Relaxed structures from a DFT study of interstitial H near the interface of HfO2 on In-terminated InAs(001)

They can include metastable forms and reference structures, such as a clean host or a free molecule. Learned potentials proposed many of the starting structures, and made any amorphous part.

A periodic cell (As40H3Hf42In48O95, charge +1), relaxed in r2SCAN:
228
Lattice="12.2171 0 0 0 12.2171 0 -0.5656 0.4822 28.2393" pbc="T T T"
O 0.914 0.73 0.045
In 5.922 3.258 0.235
In 12.076 2.755 0.265
In 8.629 6.892 0.41
In 9.3 11.91 0.451
In 2.875 0.085 0.767
In 2.775 6.532 0.774
As 10.674 7.965 1.615
As 1.225 4.636 1.72
As 7.389 4.905 1.715
As 10.383 1.622 1.849
As 7.363 10.791 1.781
As 4.57 1.675 1.936
As 4.543 8.04 1.874
As 1.303 10.675 2.047
In 11.911 6.227 3.212
In 9.029 9.292 3.25
In 2.9 3.242 3.263
In 8.867 3.297 3.276
In 5.982 0.106 3.441
In 12.002 0.133 3.375
In 5.907 6.338 3.373
In 2.904 9.272 3.525
As 1.354 1.713 4.813
As 10.446 4.738 4.832
As 4.347 4.789 4.848
As 1.27 7.676 4.844
As 7.455 1.726 4.893
As 7.49 7.833 4.857
As 10.44 10.845 4.876
As 4.425 10.856 4.981
In 12.029 3.22 6.338
In 12.004 9.286 6.339
In 2.834 0.192 6.391
In 8.958 0.167 6.415
In 5.867 3.242 6.366
In 2.801 6.24 6.422
In 8.948 6.271 6.382
In 5.965 9.314 6.444
As 4.327 1.74 7.922
As 10.523 1.688 7.891
As 7.379 4.781 7.897
As 4.368 7.782 7.902
As 10.48 7.788 7.909
As 1.336 10.806 7.87
As 1.258 4.754 7.963
As 7.468 10.848 7.987
In 8.974 3.261 9.33
In 5.844 0.168 9.396
In 2.855 9.299 9.438
In 12.014 12.309 9.384
In 2.802 3.247 9.473
In 5.855 6.282 9.465
In 11.978 6.321 9.5
In 8.987 9.268 9.499
As 7.425 1.742 10.799
As 1.241 1.674 10.922
As 4.271 4.836 11.021
As 10.377 4.807 10.965
As 1.304 7.849 11.048
As 7.392 7.77 11.033
As 10.629 10.717 10.991
As 4.389 10.814 10.958
In 8.938 12.308 12.158
In 5.963 3.318 12.32
In 11.888 3.213 12.386
In 2.796 12.352 12.37
In 2.734 6.33 12.644
In 8.895 6.279 12.617
In 5.916 9.334 12.57
In -0.047 9.359 12.774
As 4.464 1.68 13.661
As 10.188 1.712 13.753
As 7.655 10.852 13.874
As 1.169 4.616 14.042
As 7.296 4.704 14.159
As 10.523 7.687 14.187
As 4.249 7.963 14.164
As 1.483 11.074 14.247
In 5.951 12.369 15.122
In 3.027 3.161 15.198
In 11.792 0.44 15.312
In 8.476 2.719 15.515
In 5.505 6.101 15.486
In 11.458 5.587 15.555
In 9.283 9.536 15.594
In 3.218 9.74 15.915
O 10.996 10.802 16.007
O 3.859 4.891 16.057
O 9.935 4.239 16.21
O 5.136 10.801 16.23
O 6.671 1.668 16.468
O 2.638 1.689 16.55
O -0.208 2.049 16.771
H 8.179 9.336 16.904
H 8.188 5.803 17.126
O 9.383 1.726 17.215
O 1.493 9.245 17.258
O 10.846 8.339 17.645
O 11.755 5.392 17.72
O 5.588 6.261 17.676
O 8.287 6.558 17.719
Hf 11.849 10.123 17.709
Hf 10.659 3.249 17.845
O 4.101 9.03 17.82
Hf 1.403 1.701 17.987
Hf 3.845 5.197 18.075
O 4.633 3.274 18.242
Hf 5.666 10.355 18.177
O 0.729 11.942 18.223
Hf 5.821 1.784 18.299
O 4.881 12.253 18.513
O 2.227 3.876 18.565
Hf 10.227 6.742 18.625
O 10.086 10.931 18.597
O 7.492 11.435 18.569
O 2.325 6.528 18.684
Hf 9.04 0.531 18.834
Hf 2.465 8.687 18.957
O 6.954 8.916 18.962
O 0.063 3.103 19.197
O 9.693 4.639 19.163
Hf 6.745 6.87 19.236
O 7.521 2.067 19.314
Hf 0.753 5.156 19.442
O 2.527 1.196 19.637
O 0.436 9.632 19.636
O 10.003 2.161 19.671
Hf 8.643 9.976 19.727
O 2.88 10.554 19.722
O 8.973 7.785 19.871
O 11.763 6.883 20
O 4.334 4.978 20.058
O 7.194 5.114 20.133
O 4.803 7.61 20.145
Hf 3.354 3.154 20.299
O 5.293 10.377 20.252
Hf 1.232 11.545 20.324
O 4.966 1.871 20.442
Hf 8.442 3.537 20.366
Hf 4.229 12.077 20.475
O 11.723 12.54 20.553
O 9.014 11.865 20.755
O 2.124 4.98 20.979
O 1.94 7.923 20.988
Hf 11.544 2.388 21.099
O 10.265 9.543 21.205
Hf 0.016 8.481 21.289
O -0.277 4.53 21.389
Hf 3.523 6.509 21.363
O 6.966 7.33 21.566
Hf 5.684 8.923 21.566
O 1.328 2.551 21.713
O 7.713 9.792 21.709
O 2.643 12.173 21.812
O 5.833 12.339 21.875
O 9.735 3.242 22.01
O 8.929 5.855 22.035
Hf 8.947 7.976 22.024
O 6.97 3.307 22.055
O 0.43 10.455 22.145
Hf 10.598 11.529 22.081
O 3.743 2.978 22.321
Hf 6.961 5.322 22.422
O 5.063 5.697 22.506
Hf 5.501 1.962 22.585
O 11.249 1.185 22.713
O 10.919 7.476 22.651
O 4.177 8.162 22.695
Hf 10.599 5.103 22.824
Hf 1.459 4.495 22.878
Hf 2.32 1.461 23.215
Hf 7.19 11.445 23.168
O 2.789 5.901 23.273
O 5.638 10.132 23.281
O 9.072 12.294 23.401
O 0.13 5.654 23.828
Hf 9.869 1.964 23.983
O 8.646 8.068 23.978
O 10.861 10.63 24.028
O 4.087 1.046 24.053
O 6.711 1.083 24.071
O 11.136 3.526 24.131
O 1.037 0.426 24.348
O 1.863 3.161 24.299
O 6.863 5.346 24.407
Hf 4.551 6.134 24.439
Hf 0.739 10.6 24.379
Hf 4.274 9.266 24.547
O 9.865 5.748 24.685
O 0.423 8.59 24.692
O 2.759 10.59 24.718
Hf 10.629 7.841 24.817
O 8.421 3.045 24.885
O 5.792 7.827 25.009
O 7.805 10.553 24.96
O 3.229 7.64 25.244
O 4.158 4.505 25.38
O 10.665 0.967 25.529
Hf 11.628 4.818 25.721
Hf 7.496 8.599 25.71
Hf 9.652 11.221 25.672
Hf 7.028 1.842 25.94
Hf 8.305 4.875 25.93
O 9.75 9.147 26.049
Hf 3.928 12.252 25.991
Hf 1.386 7.379 26.108
O 5.06 10.432 26.053
O 1.418 5.345 26.166
Hf 0.368 1.011 26.301
Hf 2.565 3.657 26.284
O 11.571 6.826 26.258
O 0.211 11.111 26.313
O 2.449 1.452 26.463
O 8.243 0.506 26.633
O 0.298 3.132 26.58
O 8.13 6.777 26.605
O 5.298 1.268 26.659
O 6.949 3.641 26.987
O 10.07 4.353 26.975
H 2.917 6.726 27.418
O 6.934 8.903 27.644
O 1.042 8.465 27.742
O 10.097 11.193 27.683
O 3.509 11.5 27.844
O 3.412 4.074 27.964
In -0.401 10.008 28.183
In 5.187 10.106 28.214

A periodic cell (As40H3Hf42In48O95, charge +1), relaxed in r2SCAN:
228
Lattice="12.2171 0 0 0 12.2171 0 -0.5656 0.4822 28.2393" pbc="T T T"
O 0.882 0.734 0.05
In 5.901 3.26 0.216
In 12.048 2.754 0.251
In 8.626 6.882 0.414
In 9.302 11.899 0.443
In 2.868 0.106 0.738
In 2.767 6.525 0.763
As 10.671 7.967 1.612
As 1.214 4.632 1.712
As 7.376 4.902 1.707
As 10.37 1.619 1.846
As 7.363 10.791 1.782
As 4.568 1.678 1.93
As 4.535 8.035 1.866
As 1.307 10.69 2.033
In 2.9 3.248 3.248
In 11.914 6.231 3.203
In 9.031 9.296 3.245
In 8.863 3.307 3.261
In 5.983 0.112 3.433
In 12.006 0.142 3.36
In 5.906 6.343 3.362
In 2.905 9.284 3.508
As 1.359 1.719 4.805
As 10.451 4.739 4.823
As 4.348 4.798 4.839
As 1.276 7.687 4.831
As 7.452 1.744 4.879
As 7.492 7.834 4.851
As 10.447 10.856 4.866
As 4.426 10.862 4.974
In 12.045 3.233 6.33
In 12.019 9.302 6.322
In 2.84 0.203 6.383
In 8.971 0.2 6.387
In 5.871 3.257 6.356
In 2.813 6.261 6.407
In 8.957 6.275 6.369
In 5.971 9.322 6.429
As 10.541 1.699 7.886
As 4.331 1.76 7.913
As 7.39 4.788 7.897
As 4.375 7.798 7.901
As 10.497 7.797 7.883
As 1.348 10.816 7.869
As 7.473 10.887 7.946
As 1.284 4.769 7.954
In 8.998 3.276 9.321
In 5.847 0.183 9.373
In 2.874 9.321 9.444
In 9.013 9.322 9.427
In -0.189 12.321 9.381
In 2.83 3.276 9.476
In 5.87 6.299 9.453
In 12.008 6.344 9.473
As 7.477 1.71 10.781
As 1.258 1.694 10.914
As 10.401 4.841 10.944
As 4.322 4.843 11.046
As 1.328 7.854 11.047
As 7.378 7.887 10.953
As 10.66 10.703 10.979
As 4.397 10.857 10.963
In 8.902 12.206 12.159
In 5.995 3.241 12.292
In 11.932 3.262 12.364
In 2.812 12.39 12.39
In 8.975 6.485 12.467
In 5.938 9.405 12.589
In 2.761 6.346 12.653
In -0.002 9.374 12.787
As 4.492 1.698 13.713
As 10.234 1.654 13.665
As 7.211 5.041 13.922
As 7.741 10.778 13.968
As 1.215 4.6 14.053
As 4.215 8.049 14.145
As 10.588 7.654 14.198
As 1.495 11.11 14.265
H 8.17 4.469 14.949
In 5.99 12.331 15.102
In 3.072 3.189 15.272
In 11.8 0.452 15.361
In 11.415 5.443 15.512
In 5.497 6.262 15.516
In 8.625 2.345 15.572
In 9.443 9.368 15.822
In 3.202 9.774 15.971
O 3.9 4.957 16.053
O 11.051 10.81 16.07
O 9.932 4.02 16.153
O 5.149 10.818 16.232
O 6.757 1.708 16.424
O 2.749 1.697 16.619
O -0.105 2.083 16.753
H 8.121 9.337 16.93
O 9.576 1.506 17.238
O 1.551 9.262 17.32
O 10.855 8.355 17.546
O 11.731 5.315 17.669
O 5.595 6.373 17.651
O 8.418 6.533 17.651
O 4.118 9.067 17.812
Hf -0.27 10.125 17.757
Hf 10.701 3.197 17.877
Hf 1.461 1.697 18.024
Hf 3.847 5.309 18.071
Hf 5.684 10.365 18.188
Hf 5.853 1.837 18.285
O 4.705 3.379 18.266
O 0.76 11.959 18.279
O 2.273 3.924 18.534
Hf 10.222 6.708 18.5
O 4.928 12.303 18.481
O 7.54 11.384 18.569
O 2.269 6.545 18.691
O 10.116 10.846 18.674
Hf 9.105 0.446 18.9
Hf 7.067 6.794 19.009
O 6.887 8.872 19.029
Hf 2.569 8.683 19.093
O 7.582 2.042 19.244
O 0.11 3.076 19.216
O 9.742 4.598 19.168
Hf 0.757 5.154 19.445
O 2.612 1.317 19.673
O 10.023 2.139 19.67
O 0.455 9.61 19.686
O 2.877 10.619 19.728
Hf 8.617 9.923 19.76
O 11.756 6.864 19.95
O 9.012 7.761 19.864
O 4.356 5.129 20.036
O 7.213 5.062 20.07
Hf 3.48 3.228 20.222
O 4.316 7.919 20.18
O 5.31 10.46 20.238
Hf 8.461 3.511 20.346
O 5.071 1.915 20.388
Hf 1.202 11.491 20.429
Hf 4.226 12.143 20.445
O 11.701 12.513 20.569
O 8.975 11.829 20.817
O 2.132 4.903 20.98
Hf 11.533 2.368 21.131
O 1.829 7.856 21.118
Hf -0.071 8.404 21.279
O 10.209 9.513 21.264
O -0.3 4.541 21.386
Hf 3.454 6.511 21.418
O 6.864 7.29 21.472
Hf 5.605 8.904 21.492
O 7.657 9.743 21.702
O 1.218 2.517 21.837
O 2.637 12.171 21.818
O 5.8 12.357 21.882
O 9.723 3.226 22.01
O 6.972 3.284 22.031
O 8.869 5.828 22.032
Hf 8.866 7.93 22.029
Hf 10.57 11.492 22.125
O 0.393 10.448 22.172
O 3.728 2.903 22.252
Hf 6.889 5.299 22.348
O 4.981 5.592 22.511
Hf 5.508 1.96 22.596
O 10.851 7.419 22.647
O 11.182 1.149 22.722
Hf 10.556 5.089 22.818
O 4.229 8.051 22.772
Hf 1.41 4.467 22.886
Hf 7.152 11.41 23.148
Hf 2.318 1.454 23.23
O 5.573 10.118 23.217
O 2.72 5.884 23.312
O 9.039 12.244 23.461
O 0.083 5.636 23.836
Hf 9.841 1.944 24.003
O 8.599 8.046 23.979
O 4.088 1.058 24.086
O 6.697 1.059 24.076
O 11.111 3.505 24.131
O 10.846 10.607 24.064
O 1.014 0.421 24.349
O 1.896 3.165 24.316
O 6.849 5.352 24.35
Hf 4.523 6.145 24.43
Hf 0.734 10.587 24.397
Hf 4.271 9.258 24.555
O 9.828 5.734 24.68
O 0.384 8.578 24.692
O 2.752 10.585 24.709
Hf 10.592 7.827 24.813
O 8.382 3.03 24.878
O 7.742 10.525 24.948
O 5.76 7.816 25.06
O 3.19 7.655 25.251
O 4.137 4.537 25.417
O 10.641 0.948 25.544
Hf 11.589 4.81 25.721
Hf 7.472 8.581 25.729
Hf 9.593 11.203 25.652
Hf 7 1.826 25.941
Hf 8.26 4.872 25.895
O 9.697 9.132 26.043
Hf 3.915 12.25 25.996
Hf 1.356 7.37 26.103
O 5.053 10.435 26.051
O 1.377 5.341 26.184
Hf 0.346 1 26.305
Hf 2.54 3.667 26.295
O 11.528 6.821 26.257
O 0.249 11.105 26.335
O 2.43 1.443 26.491
O 8.212 0.487 26.634
O 0.273 3.124 26.571
O 8.099 6.757 26.614
O 5.278 1.263 26.684
O 6.911 3.639 26.968
O 10.029 4.336 26.962
H 2.905 6.721 27.408
O 1.019 8.452 27.743
O 6.928 8.904 27.665
O 10.087 11.181 27.661
O 3.505 11.489 27.852
O 3.38 4.072 27.987
In -0.403 10.013 28.178
In 5.18 10.107 28.216

A periodic cell (As40H3Hf42In48O95, charge +1), relaxed in r2SCAN:
228
Lattice="12.2171 0 0 0 12.2171 0 -0.5656 0.4822 28.2393" pbc="T T T"
O 0.869 0.737 0.046
In 12.033 2.759 0.244
In 5.896 3.255 0.207
In 8.624 6.883 0.41
In 9.295 11.901 0.448
In 2.863 0.116 0.723
In 2.764 6.523 0.759
As 10.672 7.963 1.609
As 1.212 4.629 1.707
As 7.378 4.893 1.701
As 7.361 10.785 1.783
As 10.37 1.616 1.851
As 4.569 1.674 1.927
As 4.534 8.03 1.865
As 1.311 10.691 2.025
In 2.899 3.244 3.24
In 11.915 6.226 3.199
In 9.033 9.291 3.241
In 8.86 3.299 3.263
In 5.98 0.105 3.429
In 12.008 0.134 3.356
In 5.905 6.331 3.353
In 2.901 9.279 3.502
As 1.365 1.709 4.8
As 10.456 4.729 4.819
As 4.348 4.787 4.837
As 1.277 7.679 4.832
As 7.497 7.819 4.84
As 7.458 1.724 4.884
As 10.453 10.843 4.867
As 4.428 10.851 4.972
In 5.869 3.238 6.346
In 12.047 3.217 6.321
In 12.019 9.289 6.328
In 2.84 0.189 6.379
In 8.976 0.177 6.394
In 2.816 6.252 6.406
In 8.968 6.269 6.36
In 5.972 9.299 6.414
As 4.337 1.74 7.914
As 10.553 1.681 7.883
As 1.274 4.764 7.949
As 7.398 4.772 7.875
As 4.381 7.787 7.901
As 10.499 7.78 7.895
As 1.354 10.8 7.869
As 7.494 10.828 7.946
In 9.024 3.286 9.297
In 5.851 12.337 9.335
In 5.91 6.3 9.429
In 2.879 9.308 9.448
In -0.175 12.307 9.386
In 2.81 3.258 9.457
In 12.001 6.329 9.494
In 9.02 9.273 9.476
As 7.534 1.641 10.716
As 1.274 1.677 10.923
As 10.401 4.811 10.964
As 4.312 4.878 11.012
As 1.336 7.838 11.048
As 7.393 7.817 11.011
As 10.668 10.697 10.982
As 4.406 10.839 10.967
In 5.789 3.009 12.004
In 8.938 12.193 12.211
In 11.9 3.193 12.381
In 2.821 12.37 12.405
In 8.923 6.348 12.556
In 5.941 9.378 12.594
In 2.747 6.341 12.683
In -0.003 9.366 12.783
As 10.181 1.683 13.717
As 4.51 1.675 13.758
As 1.224 4.568 14.022
As 7.748 10.733 13.967
As 4.217 8.033 14.15
As 10.594 7.645 14.174
As 1.488 11.1 14.267
As 7.445 4.925 14.4
In 6.061 12.317 15.131
In 11.769 0.445 15.335
In 3.073 3.2 15.28
In 8.512 2.65 15.526
In 11.52 5.52 15.528
H 8.294 5.564 15.488
In 5.476 6.231 15.519
In 9.472 9.332 15.841
In 3.204 9.773 15.976
O 10.074 4.092 16.122
O 3.863 4.966 16.076
O 11.068 10.792 16.053
O 5.146 10.818 16.23
O 6.706 1.689 16.446
O 2.737 1.708 16.615
O -0.133 2.015 16.779
H 8.125 9.327 16.916
O 9.454 1.656 17.193
O 1.555 9.257 17.321
O 10.859 8.363 17.548
O 11.776 5.366 17.689
O 5.592 6.376 17.668
O 8.428 6.543 17.654
Hf 10.708 3.214 17.843
O 4.117 9.065 17.814
Hf -0.258 10.141 17.757
Hf 1.456 1.695 18.03
Hf 3.856 5.309 18.099
Hf 5.676 10.369 18.19
Hf 5.833 1.83 18.286
O 4.693 3.377 18.279
O 0.778 11.947 18.282
Hf 10.233 6.718 18.514
O 7.526 11.4 18.535
O 4.904 12.297 18.494
O 2.271 3.925 18.556
O 10.11 10.884 18.625
O 2.28 6.548 18.714
Hf 9.077 0.489 18.824
Hf 7.072 6.812 19.009
O 6.899 8.889 19.017
O 9.746 4.601 19.15
Hf 2.57 8.682 19.099
O 0.108 3.082 19.205
O 7.556 2.042 19.263
Hf 0.757 5.162 19.454
O 2.595 1.296 19.682
O 10.023 2.131 19.651
O 0.455 9.617 19.685
Hf 8.627 9.96 19.742
O 2.887 10.606 19.75
O 9.018 7.782 19.863
O 11.753 6.875 19.97
O 4.356 5.114 20.063
O 7.225 5.076 20.071
Hf 3.457 3.224 20.246
O 4.326 7.919 20.185
O 5.323 10.464 20.245
Hf 8.462 3.511 20.331
O 5.045 1.914 20.412
Hf 1.215 11.502 20.427
Hf 4.229 12.139 20.461
O 11.72 12.525 20.567
O 8.989 11.852 20.759
O 2.13 4.92 20.996
Hf 11.534 2.377 21.113
O 1.833 7.869 21.125
O 10.215 9.538 21.248
Hf -0.065 8.422 21.286
O -0.3 4.545 21.383
Hf 3.454 6.519 21.426
O 6.871 7.306 21.465
Hf 5.607 8.911 21.499
O 7.665 9.768 21.701
O 1.233 2.53 21.819
O 2.642 12.174 21.833
O 5.801 12.363 21.894
O 9.721 3.237 21.995
O 6.97 3.295 22.028
O 8.872 5.852 22.036
Hf 8.868 7.956 22.021
Hf 10.564 11.514 22.098
O 0.396 10.459 22.172
O 3.728 2.926 22.279
Hf 6.895 5.31 22.339
O 4.991 5.62 22.52
Hf 5.506 1.973 22.599
O 10.849 7.443 22.65
O 11.191 1.167 22.714
Hf 10.556 5.102 22.81
O 4.221 8.068 22.776
Hf 1.41 4.476 22.892
Hf 2.315 1.462 23.23
O 5.577 10.12 23.227
Hf 7.148 11.42 23.157
O 2.725 5.888 23.324
O 9.031 12.269 23.418
O 0.081 5.651 23.831
Hf 9.837 1.955 23.985
O 8.597 8.061 23.977
O 10.837 10.63 24.05
O 4.082 1.064 24.093
O 6.692 1.069 24.084
O 11.107 3.518 24.122
O 1.883 3.168 24.322
O 6.855 5.356 24.348
O 1.015 0.43 24.354
Hf 4.527 6.151 24.438
Hf 0.723 10.597 24.385
Hf 4.264 9.266 24.557
O 9.827 5.741 24.677
O 0.38 8.589 24.691
O 2.743 10.588 24.717
Hf 10.588 7.832 24.811
O 8.385 3.036 24.879
O 7.754 10.542 24.955
O 5.76 7.824 25.063
O 3.192 7.66 25.258
O 4.139 4.54 25.425
O 10.634 0.959 25.532
Hf 11.586 4.817 25.716
Hf 7.472 8.594 25.724
Hf 9.606 11.213 25.659
Hf 7.003 1.834 25.945
Hf 8.257 4.881 25.887
O 9.705 9.141 26.044
O 5.056 10.446 26.049
Hf 3.917 12.259 25.997
Hf 1.352 7.377 26.098
O 1.376 5.346 26.18
Hf 0.337 1.009 26.299
Hf 2.538 3.674 26.297
O 11.527 6.826 26.255
O 0.219 11.113 26.326
O 2.426 1.445 26.505
O 8.215 0.496 26.641
O 0.269 3.131 26.57
O 8.101 6.768 26.609
O 5.278 1.276 26.69
O 6.91 3.649 26.965
O 10.031 4.342 26.963
H 2.902 6.722 27.406
O 1.018 8.456 27.741
O 6.927 8.908 27.665
O 10.082 11.184 27.671
O 3.506 11.49 27.853
O 3.372 4.075 27.994
In -0.407 10.015 28.172
In 5.177 10.108 28.213

A periodic cell (As40H3Hf42In48O95, charge -1), relaxed in r2SCAN:
228
Lattice="12.2171 0 0 0 12.2171 0 -0.5656 0.4822 28.2393" pbc="T T T"
O 0.896 0.728 0.052
In 5.893 3.252 0.221
In 12.061 2.747 0.267
In 8.615 6.875 0.416
In 9.293 11.898 0.451
In 2.861 0.083 0.768
In 2.77 6.506 0.759
As 10.669 7.954 1.594
As 1.217 4.624 1.712
As 7.367 4.895 1.697
As 10.37 1.611 1.841
As 7.358 10.784 1.776
As 4.569 1.663 1.926
As 4.534 8.019 1.855
As 1.293 10.662 2.03
In 11.91 6.224 3.199
In 9.028 9.279 3.237
In 2.9 3.231 3.252
In 8.854 3.293 3.254
In 5.981 0.099 3.436
In 11.999 0.124 3.362
In 5.904 6.331 3.364
In 2.895 9.255 3.503
As 1.358 1.697 4.788
As 10.442 4.73 4.794
As 4.35 4.779 4.83
As 1.276 7.66 4.827
As 7.491 7.822 4.836
As 7.457 1.723 4.869
As 4.416 10.838 4.945
As 10.445 10.828 4.854
In 12.041 3.226 6.303
In 12.015 9.275 6.326
In 2.844 0.178 6.371
In 8.956 0.154 6.387
In 5.875 3.234 6.354
In 2.813 6.23 6.416
In 8.963 6.265 6.359
In 5.956 9.307 6.419
As 10.536 1.681 7.831
As 1.359 10.786 7.85
As 4.345 1.718 7.89
As 1.277 4.736 7.936
As 7.397 4.779 7.869
As 4.373 7.78 7.893
As 10.491 7.777 7.885
As 7.457 10.843 7.942
In 8.993 3.241 9.287
In 12.024 12.309 9.333
In 2.833 3.231 9.446
In 5.855 12.369 9.381
In 5.875 6.278 9.45
In 12.019 6.329 9.473
In 2.856 9.279 9.459
In 8.976 9.266 9.453
As 7.432 1.745 10.764
As 1.282 1.638 10.878
As 10.436 4.761 10.902
As 10.615 10.731 10.915
As 4.298 4.823 10.985
As 7.426 7.759 11.023
As 4.423 10.796 10.968
As 1.291 7.852 11.082
In 9.026 12.383 12.101
In 6.009 3.345 12.304
In 11.951 3.186 12.352
In 2.817 12.335 12.38
In 8.895 6.157 12.546
In 2.803 6.343 12.632
In 5.917 9.27 12.592
In -0.029 9.498 12.757
As 4.477 1.71 13.628
As 10.246 1.725 13.757
As 7.656 10.95 13.804
As 1.249 4.587 14.006
As 10.678 7.486 14.061
As 7.339 4.664 14.168
As 4.282 7.95 14.22
As 1.543 11.09 14.313
H 9.628 8.074 15.005
In 5.931 12.424 15.128
In 3.082 3.165 15.233
In 11.903 0.518 15.31
In 8.504 2.681 15.527
In 11.518 5.413 15.546
In 5.599 6.092 15.511
In 9.137 10.114 15.773
In 3.272 9.76 15.96
O 3.909 4.899 16.093
O 11.036 10.898 16.059
O 10.003 4.111 16.206
O 5.266 10.815 16.247
O 6.669 1.688 16.492
O 2.755 1.714 16.632
O -0.114 2.086 16.796
H 8.313 9.162 16.941
O 9.456 1.631 17.213
O 1.568 9.258 17.329
O 10.952 8.329 17.607
O 11.778 5.336 17.724
O 5.605 6.34 17.685
O 8.428 6.534 17.676
Hf -0.27 10.079 17.725
O 4.133 9.076 17.832
Hf 10.693 3.204 17.875
Hf 1.468 1.709 18.037
Hf 3.862 5.292 18.09
Hf 5.685 10.372 18.201
Hf 5.83 1.818 18.316
O 4.69 3.365 18.339
O 0.786 11.963 18.293
Hf 10.242 6.719 18.505
O 7.544 11.396 18.516
O 4.894 12.287 18.521
O 2.268 3.913 18.576
O 10.103 10.875 18.615
O 2.289 6.541 18.718
Hf 9.084 0.493 18.848
Hf 7.073 6.803 19.016
O 6.924 8.889 18.997
Hf 2.571 8.681 19.088
O 0.104 3.077 19.244
O 9.743 4.594 19.196
O 7.554 2.027 19.297
Hf 0.754 5.154 19.464
O 2.59 1.287 19.7
O 10.017 2.127 19.683
O 0.44 9.635 19.676
Hf 8.639 9.949 19.745
O 2.893 10.586 19.782
O 9.03 7.782 19.876
O 11.757 6.86 19.992
O 4.348 5.117 20.077
O 7.216 5.069 20.094
O 4.341 7.913 20.194
Hf 3.458 3.228 20.262
O 5.342 10.46 20.27
Hf 8.459 3.509 20.355
Hf 1.211 11.521 20.387
O 5.034 1.898 20.453
Hf 4.228 12.123 20.487
O 11.702 12.523 20.581
O 8.985 11.836 20.774
O 2.128 4.92 21.012
Hf 11.534 2.38 21.132
O 1.835 7.879 21.118
Hf -0.066 8.427 21.272
O 10.218 9.538 21.253
O -0.298 4.539 21.41
Hf 3.449 6.522 21.424
O 6.876 7.305 21.476
Hf 5.608 8.904 21.514
O 7.67 9.758 21.712
O 1.235 2.529 21.833
O 2.633 12.176 21.842
O 5.806 12.353 21.912
O 9.718 3.234 22.02
Hf 8.873 7.953 22.025
O 6.963 3.294 22.052
O 8.87 5.848 22.051
Hf 10.573 11.51 22.105
O 0.393 10.462 22.173
O 3.727 2.939 22.302
Hf 6.891 5.311 22.348
O 4.989 5.633 22.525
Hf 5.499 1.968 22.612
O 11.196 1.164 22.732
O 10.853 7.445 22.655
Hf 10.555 5.102 22.824
O 4.211 8.076 22.785
Hf 1.41 4.477 22.904
Hf 2.314 1.46 23.237
O 5.586 10.115 23.243
Hf 7.158 11.413 23.159
O 2.723 5.894 23.332
O 9.037 12.267 23.431
O 0.079 5.652 23.848
Hf 9.84 1.952 23.998
O 8.601 8.059 23.983
O 4.085 1.058 24.094
O 6.697 1.065 24.092
O 11.106 3.518 24.138
O 10.839 10.621 24.055
O 1.875 3.167 24.33
O 1.015 0.424 24.358
O 6.846 5.354 24.357
Hf 4.524 6.15 24.444
Hf 0.725 10.592 24.376
Hf 4.265 9.265 24.566
O 9.825 5.743 24.686
O 0.385 8.585 24.695
O 2.744 10.587 24.72
Hf 10.593 7.831 24.814
O 8.384 3.035 24.885
O 7.759 10.539 24.961
O 5.761 7.822 25.067
O 3.195 7.659 25.267
O 4.133 4.537 25.424
O 10.64 0.956 25.542
Hf 11.579 4.814 25.731
Hf 7.475 8.591 25.729
Hf 9.611 11.211 25.664
Hf 7.003 1.83 25.948
Hf 8.254 4.877 25.898
O 9.709 9.138 26.048
Hf 3.913 12.257 26.005
Hf 1.353 7.37 26.103
O 5.055 10.444 26.057
O 1.369 5.339 26.19
Hf 0.346 0.998 26.308
Hf 2.534 3.667 26.302
O 11.525 6.826 26.262
O 0.217 11.104 26.323
O 2.428 1.45 26.484
O 8.218 0.495 26.638
O 0.262 3.122 26.578
O 8.098 6.765 26.61
O 5.279 1.268 26.693
O 6.906 3.645 26.967
O 10.02 4.347 26.967
H 2.899 6.711 27.401
O 1.025 8.449 27.739
O 6.93 8.906 27.663
O 10.083 11.185 27.67
O 3.493 11.488 27.851
O 3.371 4.076 27.994
In -0.414 9.999 28.175
In 5.174 10.102 28.221
